γ′-tetrairon mononitride / DFT (LDA) / net spin moment: 2.03 μ_B/atom [experiment: saturation moment per atom = 1.77 μB (γ′, antiperovskite, 0 K)]